Relaxed structures from a DFT study of these cases:
- TaCl5 adsorbed on a full inhibitor layer of butanethiol (bound by BuSH → C4H9S* + ½ H2; 5.7 per nm²) on bare Ru(0001)
- the reaction TaCl5 → TaCl4* + Cl* at a full inhibitor layer of butanethiol (bound by BuSH → C4H9S* + ½ H2; 5.7 per nm²) on bare Ru(0001)
- the reaction [C4H9S]* + TaCl5 → Cl* + [C4H9S]TaCl4 at a full inhibitor layer of butanethiol (bound by BuSH → C4H9S* + ½ H2; 5.7 per nm²) on bare Ru(0001)
- TaCl5 adsorbed on a full inhibitor layer of butanethiol (bound by BuSH → C4H9S* + ½ H2; 5.7 per nm²), less one molecule per cell, on bare Ru(0001)
- the reaction [C4H9S]* + TaCl5 → Cl* + [C4H9S]TaCl4* at a full inhibitor layer of butanethiol (bound by BuSH → C4H9S* + ½ H2; 5.7 per nm²), less one molecule per cell, on bare Ru(0001)

They can include metastable forms and reference structures, such as a clean host or a free molecule. Learned potentials proposed many of the starting structures, and made any amorphous part.

A slab (C36Cl5H81Ru100S9Ta), relaxed in r2SCAN+rVV10 with the first 50 atoms held:
232
Lattice="13.485 0 0 -6.7425 11.6784 0 0 0 32.5" pbc="T T F"
Ru 0 1.557 6
Ru 2.697 1.557 6
Ru 5.394 1.557 6
Ru 8.091 1.557 6
Ru 10.788 1.557 6
Ru -1.349 3.893 6
Ru 1.348 3.893 6
Ru 4.045 3.893 6
Ru 6.742 3.893 6
Ru 9.439 3.893 6
Ru -2.697 6.229 6
Ru 0 6.229 6
Ru 2.697 6.229 6
Ru 5.394 6.229 6
Ru 8.091 6.229 6
Ru -4.046 8.564 6
Ru -1.349 8.564 6
Ru 1.348 8.564 6
Ru 4.045 8.564 6
Ru 6.742 8.564 6
Ru -5.394 10.9 6
Ru -2.697 10.9 6
Ru 0 10.9 6
Ru 2.697 10.9 6
Ru 5.394 10.9 6
Ru 1.348 0.779 8.126
Ru 4.045 0.779 8.126
Ru 6.742 0.779 8.126
Ru 9.439 0.779 8.126
Ru 12.136 0.779 8.126
Ru 0 3.114 8.126
Ru 2.697 3.114 8.126
Ru 5.394 3.114 8.126
Ru 8.091 3.114 8.126
Ru 10.788 3.114 8.126
Ru -1.349 5.45 8.126
Ru 1.348 5.45 8.126
Ru 4.045 5.45 8.126
Ru 6.742 5.45 8.126
Ru 9.439 5.45 8.126
Ru -2.697 7.786 8.126
Ru 0 7.786 8.126
Ru 2.697 7.786 8.126
Ru 5.394 7.786 8.126
Ru 8.091 7.786 8.126
Ru -4.046 10.121 8.126
Ru -1.349 10.121 8.126
Ru 1.348 10.121 8.126
Ru 4.045 10.121 8.126
Ru 6.742 10.121 8.126
Ru 5.388 1.556 10.238
Ru 8.088 1.551 10.239
Ru 10.783 1.559 10.24
Ru -1.358 3.894 10.247
Ru 6.734 3.9 10.245
Ru -2.701 6.234 10.23
Ru -0.008 6.221 10.23
Ru 8.09 6.23 10.244
Ru -4.051 8.57 10.241
Ru -1.347 8.556 10.24
Ru 1.354 8.555 10.246
Ru 4.052 8.564 10.237
Ru -2.709 10.903 10.238
Ru 0.005 10.905 10.243
Ru 2.703 10.901 10.23
Ru 0.01 1.554 10.258
Ru 2.69 1.569 10.251
Ru 1.357 3.883 10.251
Ru 4.041 3.892 10.256
Ru 9.445 3.895 10.251
Ru 2.697 6.231 10.259
Ru 5.4 6.241 10.252
Ru 6.736 8.571 10.269
Ru -5.392 10.904 10.265
Ru 5.398 10.9 10.259
Ru 1.352 0.785 12.344
Ru 4.053 0.773 12.294
Ru 6.77 0.774 12.315
Ru 9.433 0.768 12.296
Ru 12.127 0.781 12.316
Ru -0.006 3.137 12.318
Ru 5.397 3.094 12.315
Ru 10.776 3.113 12.318
Ru 8.071 3.151 12.296
Ru -1.337 5.438 12.302
Ru 4.047 5.424 12.314
Ru 9.412 5.435 12.322
Ru 1.331 5.477 12.298
Ru 6.754 5.464 12.284
Ru -2.682 7.748 12.308
Ru 0.006 7.793 12.313
Ru 2.702 7.772 12.323
Ru 8.086 7.775 12.321
Ru -4.019 10.12 12.328
Ru -1.34 10.118 12.296
Ru 1.341 10.131 12.308
Ru 4.043 10.114 12.316
Ru 2.687 3.147 12.355
Ru 5.424 7.773 12.352
Ru 6.748 10.176 12.352
S 5.362 1.493 14.048
S -4.024 8.488 14.022
S 4.021 8.572 14.028
S 0.016 9.319 14.026
S 10.663 1.567 14.066
S -0.156 4.62 14.116
S 3.602 4.294 14.293
S 8.52 4.395 14.252
S -5.87 11.32 14.318
H 6.263 4.664 15.148
H 7.14 6.206 15.131
H 2.089 5.999 15.215
H -0.096 1.625 15.308
H -2.182 4.293 15.335
H 8.698 1.385 15.407
C 7.224 5.14 15.364
H 3.535 1.698 15.528
C -0.042 0.585 15.632
C 2.867 5.347 15.62
H 12.427 0.187 15.686
C 4.536 1.288 15.686
C 9.753 1.254 15.66
C -1.166 4.521 15.659
H 4.445 0.207 15.825
H 9.941 0.193 15.849
C -4.469 8.238 15.791
H 7.943 8.441 15.825
C 3.872 8.85 15.847
C 0.21 9.142 15.832
H 3.723 5.964 15.918
H -1.533 6.614 15.888
H 5.817 9.725 15.921
H 3.27 9.757 15.942
H 9.185 7.172 15.97
H 1.055 8.464 15.971
H -0.32 11.194 16.05
H -0.769 3.672 16.222
H 3.306 8.008 16.249
H -0.694 8.637 16.178
H 1.382 10.884 16.261
H 5.761 8.044 16.412
C -1.083 5.798 16.467
C 5.232 8.999 16.495
H -3.867 10.161 16.517
C 0.389 10.493 16.495
H 5.259 3.057 16.64
H 9.923 3.155 16.622
H 1.419 4.062 16.555
H -0.031 6.064 16.619
H -2.647 8.91 16.723
H 6.311 1.666 16.85
C 5.26 1.976 16.822
C 10.18 2.113 16.827
C 2.389 4.513 16.794
C 7.674 4.9 16.798
C -3.722 9.108 16.78
H 1.708 0.823 16.86
H 11.265 2.072 16.943
H 8.73 5.179 16.893
C 0.691 0.423 16.955
H 3.08 3.678 16.953
H 7.624 3.829 17.022
H -5.939 11.034 17.178
H 6.928 6.751 17.568
H 5.807 5.414 17.741
H -2.857 5.636 17.682
C -1.77 5.652 17.826
C 6.868 5.687 17.82
H -0.087 2.183 17.921
H 1.722 6.241 17.903
H 8.424 1.716 18.012
C 5.134 9.424 17.962
H 4.519 10.331 18.032
C 0.178 10.429 18.003
C -0.025 1.106 18.118
C 9.514 1.666 18.126
H 3.515 1.83 18.073
C 2.305 5.328 18.082
H 12.428 0.741 18.167
C 4.595 1.667 18.162
C -4.235 8.84 18.195
H 8.161 8.969 18.199
H -0.84 10.077 18.201
H 9.748 0.611 18.319
H -1.517 4.677 18.258
H 3.312 5.668 18.348
H 1.217 8.529 18.264
H 6.128 9.716 18.313
H 4.723 0.604 18.39
H -1.554 7.742 18.372
H -4.06 7.788 18.447
H 0.241 11.436 18.422
H 3.567 8.051 18.602
C 1.178 9.529 18.703
H 2.185 9.95 18.683
C -1.386 6.753 18.804
H 5.203 7.453 18.853
C 4.579 8.347 18.883
H 0.681 4.235 19.017
H -3.756 10.792 19
H 4.957 3.577 19.118
H 9.716 3.565 19.149
H -0.329 6.686 19.073
C 1.704 4.55 19.242
C 7.367 5.479 19.243
C 5.148 2.515 19.297
C 9.947 2.511 19.316
H 8.406 5.806 19.338
C -3.616 9.739 19.255
H 6.229 2.381 19.39
H 2.287 3.649 19.449
H -2.545 9.559 19.363
C 0.649 0.866 19.461
H 1.687 1.207 19.453
H 11.026 2.428 19.479
H 7.328 4.426 19.526
H -1.963 6.695 19.73
H 0.883 9.367 19.745
H -6.09 11.48 19.71
H 4.536 8.696 19.914
H 6.775 6.042 19.967
H 9.448 2.191 20.232
H 1.677 5.147 20.155
H -4.07 9.57 20.233
H 0.131 1.392 20.265
H 4.702 2.247 20.256
Cl 3.512 10.977 21.246
Cl 7.231 0.335 21.263
Cl 2.427 8.005 21.855
Cl -0.573 9.115 22.093
Ta 1.528 10.125 22.141
Cl 1.782 10.569 24.317

A slab (C36Cl5H81Ru100S9Ta), relaxed in r2SCAN+rVV10 with the first 50 atoms held:
232
Lattice="13.485 0 0 -6.7425 11.6784 0 0 0 32.5" pbc="T T F"
Ru 0 1.557 6
Ru 2.697 1.557 6
Ru 5.394 1.557 6
Ru 8.091 1.557 6
Ru 10.788 1.557 6
Ru -1.349 3.893 6
Ru 1.348 3.893 6
Ru 4.045 3.893 6
Ru 6.742 3.893 6
Ru 9.439 3.893 6
Ru -2.697 6.229 6
Ru 0 6.229 6
Ru 2.697 6.229 6
Ru 5.394 6.229 6
Ru 8.091 6.229 6
Ru -4.046 8.564 6
Ru -1.349 8.564 6
Ru 1.348 8.564 6
Ru 4.045 8.564 6
Ru 6.742 8.564 6
Ru -5.394 10.9 6
Ru -2.697 10.9 6
Ru 0 10.9 6
Ru 2.697 10.9 6
Ru 5.394 10.9 6
Ru 1.348 0.779 8.126
Ru 4.045 0.779 8.126
Ru 6.742 0.779 8.126
Ru 9.439 0.779 8.126
Ru 12.136 0.779 8.126
Ru 0 3.114 8.126
Ru 2.697 3.114 8.126
Ru 5.394 3.114 8.126
Ru 8.091 3.114 8.126
Ru 10.788 3.114 8.126
Ru -1.349 5.45 8.126
Ru 1.348 5.45 8.126
Ru 4.045 5.45 8.126
Ru 6.742 5.45 8.126
Ru 9.439 5.45 8.126
Ru -2.697 7.786 8.126
Ru 0 7.786 8.126
Ru 2.697 7.786 8.126
Ru 5.394 7.786 8.126
Ru 8.091 7.786 8.126
Ru -4.046 10.121 8.126
Ru -1.349 10.121 8.126
Ru 1.348 10.121 8.126
Ru 4.045 10.121 8.126
Ru 6.742 10.121 8.126
Ru 2.691 1.569 10.249
Ru 5.388 1.556 10.236
Ru 8.087 1.552 10.237
Ru 10.783 1.559 10.238
Ru -1.358 3.894 10.246
Ru 1.358 3.883 10.249
Ru 6.735 3.9 10.244
Ru -2.701 6.236 10.23
Ru -0.009 6.223 10.231
Ru 8.09 6.23 10.242
Ru -4.051 8.569 10.239
Ru -1.347 8.557 10.242
Ru 1.354 8.555 10.247
Ru 4.052 8.564 10.236
Ru -2.707 10.903 10.237
Ru 0.005 10.905 10.244
Ru 2.703 10.901 10.231
Ru 0.01 1.553 10.256
Ru 4.041 3.893 10.255
Ru 9.446 3.896 10.25
Ru 2.698 6.231 10.257
Ru 5.4 6.241 10.252
Ru 6.736 8.572 10.269
Ru -5.392 10.904 10.265
Ru 5.399 10.9 10.257
Ru 1.353 0.785 12.343
Ru 4.052 0.772 12.292
Ru 6.771 0.775 12.315
Ru 9.431 0.768 12.292
Ru 12.125 0.781 12.314
Ru -0.005 3.137 12.315
Ru 5.398 3.097 12.312
Ru 10.777 3.114 12.317
Ru 8.073 3.153 12.294
Ru -1.338 5.439 12.3
Ru 4.048 5.42 12.314
Ru 9.412 5.434 12.323
Ru 1.331 5.479 12.295
Ru 6.751 5.465 12.281
Ru -2.681 7.747 12.308
Ru 0.007 7.795 12.318
Ru 2.702 7.771 12.323
Ru 8.087 7.776 12.319
Ru -4.019 10.121 12.326
Ru -1.337 10.117 12.298
Ru 1.344 10.131 12.31
Ru 4.045 10.114 12.314
Ru 2.687 3.146 12.354
Ru 5.426 7.771 12.35
Ru 6.75 10.178 12.353
S 5.366 1.497 14.043
S -4.028 8.492 14.02
S 4.022 8.568 14.023
S 0.019 9.325 14.038
S 10.662 1.559 14.06
S -0.152 4.617 14.108
S 3.595 4.29 14.293
S 8.511 4.397 14.254
S -5.872 11.333 14.323
H 6.231 4.639 15.093
H 7.087 6.192 15.104
H 2.068 5.985 15.208
H -0.079 1.661 15.282
H -2.184 4.28 15.309
C 7.18 5.126 15.334
H 8.702 1.302 15.398
H 3.524 1.683 15.508
C -0.042 0.625 15.621
C -1.173 4.517 15.64
C 2.854 5.345 15.614
H 12.422 0.242 15.672
C 9.761 1.23 15.657
C 4.522 1.265 15.668
H 4.424 0.182 15.784
H -1.551 6.61 15.85
C -4.515 8.223 15.773
H 7.894 8.41 15.78
C 3.839 8.852 15.836
H 10.001 0.186 15.877
H 3.703 5.974 15.903
C 0.173 9.129 15.854
H 3.179 9.719 15.912
H 5.726 9.845 15.916
H 9.15 7.159 15.951
H 1 8.432 16.006
H -0.335 11.181 16.105
H -0.775 3.675 16.211
H 3.323 7.981 16.242
H -0.751 8.639 16.168
H 1.362 10.85 16.337
C -1.109 5.799 16.441
H 5.77 8.177 16.443
H 9.864 3.174 16.53
C 5.18 9.098 16.498
H -3.955 10.153 16.514
C 0.361 10.465 16.547
H 1.43 4.041 16.563
H -0.062 6.069 16.614
H 5.244 3.009 16.672
C 5.238 1.924 16.826
C 10.141 2.15 16.792
C 2.389 4.519 16.799
C 7.583 4.889 16.781
H -2.728 8.916 16.757
C -3.806 9.102 16.782
H 1.694 0.868 16.867
H 6.287 1.608 16.856
H 11.223 2.14 16.934
H 8.615 5.229 16.931
C 0.675 0.474 16.953
H 3.098 3.704 16.978
H 7.588 3.813 16.987
H -5.963 11.087 17.191
H 6.667 6.672 17.524
H -2.908 5.623 17.612
H 5.649 5.253 17.659
C -1.826 5.649 17.782
C 6.682 5.607 17.775
H -0.119 2.247 17.882
H 1.662 6.245 17.869
H 8.368 1.774 17.961
C 5.029 9.546 17.952
H 4.343 10.401 17.995
H 12.401 0.806 18.15
C -0.053 1.173 18.099
C 4.557 1.576 18.147
H 3.487 1.799 18.069
C 9.457 1.757 18.1
C 2.278 5.36 18.068
C 0.13 10.379 18.054
H -1.574 4.678 18.222
C -4.357 8.827 18.181
H 8.039 8.96 18.161
H -0.888 10.017 18.232
H 4.627 0.496 18.309
H 3.274 5.741 18.323
H -1.641 7.74 18.332
H 1.168 8.489 18.344
H 5.99 9.925 18.314
H 9.712 0.723 18.362
H -4.19 7.773 18.431
H 0.173 11.388 18.478
H 3.584 8.039 18.575
H 2.136 9.918 18.722
C -1.475 6.754 18.768
C 1.132 9.492 18.775
H 5.262 7.624 18.917
C 4.546 8.447 18.888
H 9.607 3.723 18.995
H 0.7 4.224 19.034
H -3.901 10.773 19.011
H -0.423 6.696 19.056
C 9.85 2.686 19.239
H 5.001 3.401 19.226
C 1.708 4.589 19.249
C 7.146 5.431 19.214
C 5.149 2.323 19.331
C -3.757 9.719 19.257
H 1.652 1.3 19.44
H 6.225 2.144 19.408
H 10.925 2.63 19.43
H 8.14 5.865 19.355
H -2.685 9.545 19.367
C 0.613 0.963 19.45
H 2.329 3.721 19.483
H 7.208 4.376 19.484
H -2.072 6.688 19.679
H -6.134 11.584 19.725
H 0.877 9.381 19.83
H 6.47 5.916 19.921
H 4.425 8.824 19.903
H 1.654 5.21 20.145
H 0.09 1.506 20.24
H 9.339 2.423 20.165
H -4.22 9.537 20.228
H 4.695 2.012 20.273
Cl 4.087 11.41 20.95
Cl 7.657 0.399 21.346
Cl 2.8 8.705 22.273
Ta 2.461 10.94 22.598
Cl 10.444 0.377 24.139
Cl 0.819 10.473 24.179

A slab (C36H81Ru100S9), relaxed in r2SCAN+rVV10 with the first 50 atoms held:
226
Lattice="13.485 0 0 -6.7425 11.6784 0 0 0 27.5" pbc="T T F"
Ru 0 1.557 6
Ru 2.697 1.557 6
Ru 5.394 1.557 6
Ru 8.091 1.557 6
Ru 10.788 1.557 6
Ru -1.349 3.893 6
Ru 1.348 3.893 6
Ru 4.045 3.893 6
Ru 6.742 3.893 6
Ru 9.439 3.893 6
Ru -2.697 6.229 6
Ru 0 6.229 6
Ru 2.697 6.229 6
Ru 5.394 6.229 6
Ru 8.091 6.229 6
Ru -4.046 8.564 6
Ru -1.349 8.564 6
Ru 1.348 8.564 6
Ru 4.045 8.564 6
Ru 6.742 8.564 6
Ru -5.394 10.9 6
Ru -2.697 10.9 6
Ru 0 10.9 6
Ru 2.697 10.9 6
Ru 5.394 10.9 6
Ru 1.348 0.779 8.126
Ru 4.045 0.779 8.126
Ru 6.742 0.779 8.126
Ru 9.439 0.779 8.126
Ru 12.136 0.779 8.126
Ru 0 3.114 8.126
Ru 2.697 3.114 8.126
Ru 5.394 3.114 8.126
Ru 8.091 3.114 8.126
Ru 10.788 3.114 8.126
Ru -1.349 5.45 8.126
Ru 1.348 5.45 8.126
Ru 4.045 5.45 8.126
Ru 6.742 5.45 8.126
Ru 9.439 5.45 8.126
Ru -2.697 7.786 8.126
Ru 0 7.786 8.126
Ru 2.697 7.786 8.126
Ru 5.394 7.786 8.126
Ru 8.091 7.786 8.126
Ru -4.046 10.121 8.126
Ru -1.349 10.121 8.126
Ru 1.348 10.121 8.126
Ru 4.045 10.121 8.126
Ru 6.742 10.121 8.126
Ru -0.008 1.547 10.223
Ru 8.081 1.549 10.242
Ru 2.695 1.563 10.237
Ru 5.402 1.555 10.249
Ru -1.357 3.882 10.239
Ru 6.744 3.895 10.224
Ru 9.435 3.882 10.229
Ru -2.693 6.241 10.248
Ru 2.687 6.222 10.223
Ru 5.393 6.202 10.228
Ru -1.349 8.561 10.227
Ru 1.35 8.555 10.245
Ru 4.043 8.57 10.225
Ru -5.402 10.895 10.232
Ru -2.71 10.899 10.238
Ru -0.001 10.907 10.24
Ru 10.786 1.551 10.261
Ru 1.342 3.9 10.254
Ru 4.026 3.898 10.267
Ru 0.02 6.218 10.274
Ru 8.08 6.23 10.252
Ru -4.058 8.573 10.264
Ru 6.749 8.572 10.262
Ru 2.708 10.898 10.263
Ru 5.415 10.893 10.289
Ru 9.441 0.747 12.349
Ru 1.322 0.812 12.271
Ru 4.102 0.776 12.314
Ru 6.767 0.791 12.288
Ru -0.019 3.123 12.284
Ru 2.711 3.092 12.333
Ru 5.385 3.108 12.327
Ru 8.053 3.1 12.308
Ru 10.767 3.11 12.314
Ru 6.704 5.441 12.279
Ru -1.369 5.454 12.309
Ru 4.091 5.454 12.317
Ru 9.429 5.461 12.293
Ru -2.709 7.786 12.317
Ru -0.04 7.816 12.315
Ru 2.705 7.774 12.278
Ru 5.425 7.757 12.263
Ru -4.017 10.145 12.322
Ru -1.332 10.124 12.282
Ru 1.343 10.143 12.326
Ru 4.017 10.087 12.303
Ru 12.107 0.794 12.356
Ru 8.127 7.735 12.356
Ru 1.341 5.426 12.561
Ru 6.7 10.09 12.576
S 9.359 3.873 14.03
S -5.317 11.133 14.041
S 4.031 2.375 14.123
S -0.153 4.524 14.091
S 2.709 6.469 14.146
S -0.071 9.371 14.051
S 5.514 8.881 14.202
S 10.739 0.859 14.33
S -3.912 8.026 14.285
H 6.558 6.15 14.96
H 1.748 8.246 15.401
H 3.125 10.528 15.383
H 8.391 2.299 15.521
H 1.009 3.017 15.491
H 4.613 4.199 15.548
H -2.574 6.396 15.462
H 7.462 8.365 15.517
H 4.873 10.65 15.533
H -0.753 2.829 15.607
C 0.07 3.551 15.644
H 9.187 6.046 15.622
C 1.851 7.188 15.645
H -1.878 9.649 15.553
C 3.945 11.211 15.623
C 1.106 0.128 15.732
H 0.037 0.363 15.75
H 1.67 1.064 15.725
H 5.735 2.832 15.745
C 4.68 3.118 15.698
C 8.702 3.336 15.68
H 0.856 6.737 15.657
C -3.553 6.84 15.667
C 6.4 8.161 15.661
C -0.807 9.534 15.731
H 7.813 3.954 15.825
H 5.045 6.502 15.755
C 6.122 6.681 15.821
H -0.404 11.628 15.962
H -0.625 8.58 16.237
H 6.024 8.734 16.513
C -0.227 10.694 16.51
H 0.862 10.583 16.589
H 10.493 2.747 16.68
H 2.851 2.882 16.8
C 9.68 3.461 16.828
H 10.138 4.453 16.837
H -4.139 10.683 16.778
C 3.916 2.655 16.923
C 0.059 4.37 16.914
H -0.774 5.083 16.888
H 3.522 7.582 16.927
H -2.917 8.458 16.936
H -5.741 9.984 16.872
C -5.201 10.931 16.886
C 10.575 0.091 17.029
H 3.996 1.564 17.013
H 0.979 4.956 16.979
C 2.586 7.013 16.955
C -3.581 7.591 16.994
H 2.867 5.963 17.112
C 6.666 6.088 17.123
H 7.757 6.074 17.095
H 9.626 0.623 17.165
H 11.373 0.826 17.194
H 6.353 5.04 17.161
H -4.583 7.997 17.166
H -1.92 10.93 17.819
H 1.436 8.542 17.941
H 3.137 9.944 17.927
H 4.879 10.095 17.877
C -0.839 10.769 17.907
H -2.187 6.305 18.008
H 8.43 2.251 18.092
H 0.735 2.732 18.125
H -1.002 2.922 18.092
C -0.062 3.481 18.147
H 4.286 4.399 18.131
H 0.795 6.929 18.149
C 1.73 7.501 18.124
C 3.956 10.657 18.068
H 1.884 0.88 18.247
C 8.97 3.202 18.157
C 4.425 3.314 18.205
C -3.175 6.741 18.194
C -5.444 11.635 18.218
H 0.245 0.258 18.274
H 6.391 1.164 18.282
H 5.506 3.156 18.292
H 8.201 3.97 18.306
H 9.619 5.899 18.299
C 6.21 6.785 18.399
H 5.122 6.857 18.448
H -0.713 9.8 18.405
H 6.611 7.8 18.473
C 6.526 0.188 18.754
H 7.601 0.023 18.868
H 10.644 2.374 19.256
H 6.548 6.237 19.283
H 2.654 2.973 19.409
C 9.904 3.169 19.358
H -2.471 8.384 19.425
H 7.785 9.859 19.432
H -4.045 10.463 19.387
C -5.094 10.769 19.418
C 3.729 2.787 19.452
H 10.446 4.111 19.466
C 0.005 4.263 19.451
H -0.775 5.029 19.492
C 2.44 7.394 19.466
C -3.154 7.533 19.493
H 3.332 8.025 19.488
C 3.965 11.166 19.503
H 3.876 1.708 19.554
H 0.967 4.771 19.554
H 9.801 0.054 19.73
H 11.56 0.151 19.675
H 2.762 6.367 19.659
H -4.146 7.926 19.724
H 6.086 0.235 19.753
H 4.034 10.345 20.22
H 9.353 2.99 20.285
H -0.124 3.61 20.317
H -2.836 6.913 20.335
H 1.791 7.701 20.289
H 4.113 3.263 20.356
H -5.263 11.297 20.358

A slab (C36Cl5H81Ru100S9Ta), relaxed in r2SCAN+rVV10 with the first 50 atoms held:
232
Lattice="13.485 0 0 -6.7425 11.6784 0 0 0 32.5" pbc="T T F"
Ru 0 1.557 6
Ru 2.697 1.557 6
Ru 5.394 1.557 6
Ru 8.091 1.557 6
Ru 10.788 1.557 6
Ru -1.349 3.893 6
Ru 1.348 3.893 6
Ru 4.045 3.893 6
Ru 6.742 3.893 6
Ru 9.439 3.893 6
Ru -2.697 6.229 6
Ru 0 6.229 6
Ru 2.697 6.229 6
Ru 5.394 6.229 6
Ru 8.091 6.229 6
Ru -4.046 8.564 6
Ru -1.349 8.564 6
Ru 1.348 8.564 6
Ru 4.045 8.564 6
Ru 6.742 8.564 6
Ru -5.394 10.9 6
Ru -2.697 10.9 6
Ru 0 10.9 6
Ru 2.697 10.9 6
Ru 5.394 10.9 6
Ru 1.348 0.779 8.126
Ru 4.045 0.779 8.126
Ru 6.742 0.779 8.126
Ru 9.439 0.779 8.126
Ru 12.136 0.779 8.126
Ru 0 3.114 8.126
Ru 2.697 3.114 8.126
Ru 5.394 3.114 8.126
Ru 8.091 3.114 8.126
Ru 10.788 3.114 8.126
Ru -1.349 5.45 8.126
Ru 1.348 5.45 8.126
Ru 4.045 5.45 8.126
Ru 6.742 5.45 8.126
Ru 9.439 5.45 8.126
Ru -2.697 7.786 8.126
Ru 0 7.786 8.126
Ru 2.697 7.786 8.126
Ru 5.394 7.786 8.126
Ru 8.091 7.786 8.126
Ru -4.046 10.121 8.126
Ru -1.349 10.121 8.126
Ru 1.348 10.121 8.126
Ru 4.045 10.121 8.126
Ru 6.742 10.121 8.126
Ru 0.002 1.543 10.245
Ru 10.798 1.554 10.245
Ru -1.349 3.875 10.24
Ru 6.745 3.872 10.237
Ru 9.444 3.893 10.238
Ru -2.691 6.232 10.216
Ru 5.394 6.213 10.201
Ru 8.094 6.246 10.209
Ru -4.054 8.57 10.228
Ru -1.338 8.569 10.239
Ru 1.36 8.555 10.242
Ru 4.038 8.567 10.223
Ru 6.744 8.583 10.226
Ru -5.404 10.904 10.236
Ru -2.697 10.906 10.234
Ru 2.689 10.902 10.245
Ru 2.709 1.58 10.259
Ru 5.391 1.572 10.29
Ru 8.072 1.565 10.253
Ru 1.358 3.898 10.27
Ru 4.033 3.884 10.275
Ru 0.023 6.202 10.254
Ru 2.679 6.221 10.255
Ru -0.011 10.911 10.269
Ru 5.407 10.899 10.278
Ru 6.749 5.465 12.23
Ru 5.421 7.788 12.231
Ru 1.339 0.772 12.3
Ru 4.039 0.807 12.329
Ru 9.466 0.793 12.285
Ru 12.088 0.817 12.347
Ru -0.004 3.118 12.314
Ru 8.1 3.122 12.277
Ru 10.726 3.169 12.341
Ru -1.335 5.45 12.291
Ru 9.442 5.438 12.269
Ru 4.1 5.467 12.27
Ru -2.698 7.759 12.281
Ru -0.016 7.791 12.285
Ru 2.709 7.766 12.309
Ru 8.102 7.755 12.293
Ru -4.055 10.074 12.278
Ru 1.368 10.104 12.301
Ru 4.009 10.1 12.306
Ru 6.802 0.784 12.417
Ru 2.694 3.085 12.401
Ru -1.314 10.078 12.378
Ru 5.44 3.148 12.483
Ru 1.368 5.464 12.6
Ru 6.712 10.17 12.56
S -0.197 4.544 14.089
S -4.037 8.311 14.071
S 5.346 9.072 14.061
S 0.036 9.167 14.102
Cl 5.623 4.901 14.2
S 2.684 6.497 14.25
S 10.643 0.988 14.283
S 10.121 4.501 14.266
Cl -2.514 11.186 14.3
S -5.682 11.362 14.316
Cl 7.371 0.549 14.755
Ta 5.214 1.612 14.799
S 3.167 2.787 14.769
H 8.425 2.897 14.837
H 7.959 4.548 15.247
H 2.878 10.652 15.23
C 8.772 3.829 15.29
H 0.504 1.689 15.387
H 7.026 8.085 15.363
H 12.62 0.614 15.478
C 0.209 0.667 15.62
H -1.502 3.365 15.627
H 0.812 7.175 15.568
C 3.642 11.346 15.585
H 2.19 8.267 15.727
C 6.112 8.598 15.657
H -1.77 9.428 15.666
H 4.579 10.798 15.673
C -0.673 4.053 15.807
H 4.903 6.866 15.834
C 1.877 7.221 15.761
C -3.966 7.678 15.819
C -0.759 9.05 15.783
H 8.769 6.886 15.883
H -2.981 7.219 15.905
H -0.824 7.979 15.983
H 1.909 4.232 16.13
H 0.166 3.473 16.168
H 6.359 9.53 16.163
C 2.462 3.335 16.39
Cl 6.237 2.979 16.456
C 5.192 7.713 16.461
H -2.023 5.539 16.555
H 1.771 2.541 16.663
C 9.216 3.579 16.734
H -0.332 5.986 16.711
H 4.28 8.268 16.698
H -5.181 9.189 16.746
H -3.506 9.62 16.652
H -0.066 10.864 16.688
H 10.288 3.372 16.768
C -1.03 5.15 16.789
C -4.178 8.778 16.846
C 10.031 0.336 16.901
H 8.978 0.631 16.899
H 1.019 9.508 16.923
C -0.033 9.795 16.885
C 0.628 0.251 17.021
Cl 4.406 0.522 17.003
H 10.601 1.265 16.988
H 3.283 6.217 17.047
H 1.72 0.282 17.119
H 8.722 2.672 17.077
C 2.256 6.572 17.086
H 7.082 10.89 17.206
H 1.637 5.693 17.265
H 3.982 4.484 17.413
H 4.156 2.762 17.545
C 3.423 3.555 17.538
H 7.868 5.064 17.464
H 6.856 6.856 17.51
H 9.553 5.538 17.585
C 8.868 4.695 17.709
C 5.846 7.206 17.747
H 12.382 1.174 17.909
H 0.333 2.149 17.988
C -0.026 1.124 18.089
H 5.304 6.322 18.099
H 2.706 8.412 18.077
H -1.746 9.886 18.137
H 2.942 10.265 18.096
H 4.61 10.798 18.086
C 3.574 11.155 18.124
C -0.981 4.595 18.215
C -0.712 9.557 18.228
H -1.658 3.738 18.294
C 2.097 7.525 18.266
H 1.066 7.873 18.311
C -3.966 8.285 18.276
H 0.023 4.198 18.394
H -2.963 7.858 18.354
H 8.821 7.47 18.496
H -0.746 8.488 18.461
H 6.421 9.148 18.526
C 2.75 3.498 18.905
C 5.904 8.245 18.856
H 2.21 2.549 18.986
H 2.01 4.292 19.028
H -3.502 10.254 19.078
H -0.051 11.399 19.126
C 8.873 4.22 19.156
H -2.327 5.992 19.193
H -0.627 6.468 19.245
H 4.9 8.539 19.17
H 8.11 3.451 19.301
C -1.309 5.615 19.293
C -4.136 9.394 19.306
H -5.165 9.752 19.329
C 10.072 0.235 19.422
H 9.836 3.788 19.436
C -0.043 10.33 19.353
C 0.237 0.639 19.506
H 9.042 0.593 19.474
H 10.727 1.107 19.493
H 0.997 10.02 19.491
H 3.482 6.512 19.602
C 2.478 6.939 19.617
H 1.308 0.535 19.695
H 6.434 7.867 19.733
H 6.516 11.343 19.682
H 4.399 4.471 19.934
H 8.663 5.038 19.85
H 1.788 6.151 19.924
H 4.466 2.712 19.951
C 3.79 3.567 20.017
H -0.17 1.335 20.245
H -1.216 5.174 20.287
H -3.885 9.043 20.31
H -0.564 10.184 20.302
H 3.512 11.285 20.297
H 2.454 7.712 20.389
H 3.327 3.564 21.006
